Computed values

| compound | space group | system | method | remark | formation enthalpy [eV] |
|---|---|---|---|---|---|
| AuGa5Te8 | C2 | neutral gallium self-interstitial, 56-site supercell, all Δμ = 0 relative to the elemental phases | DFT-PBEsol | doubtful | 1.02 |
| ZrNb2N3 | R32 | neutral niobium monovacancy (site 2 of 2), 48-site supercell, all Δμ = 0 relative to the elemental phases | DFT-HSE06 | doubtful: it includes the strain energy of another functional's geometry | 1.28 |
| SrBi2ZrO6 | R3 | neutral zirconium monovacancy, 40-site supercell, all Δμ = 0 relative to the elemental phases | DFT-r2SCAN | - | 12.18 |
| Ga2NP | Cm | neutral lithium in an interstitial position, 24-site supercell, all Δμ = 0 relative to the elemental phases | DFT-PBEsol | - | 0.26 |
| K2TiS3 | C2/c | neutral titanium monovacancy, 24-site supercell, all Δμ = 0 relative to the elemental phases | PET-OMat-S+D3(BJ) (machine-learned potential) | - | 5.61 |
| strontium titanate | R-3c | neutral titanium monovacancy, 40-site supercell, all Δμ = 0 relative to the elemental phases | DFT-r2SCAN | - | 16.24 |
| HfSnO4 | Cmmm | neutral hydrogen in an interstitial position, 48-site supercell, all Δμ = 0 relative to the elemental phases | DFT-PBEsol | - | 0.99 |
| lithium peroxide | P4_2/mnm | neutral hydrogen in an interstitial position, 32-atom supercell, Li-rich conditions | DFT-r2SCAN | doubtful | -0.54 |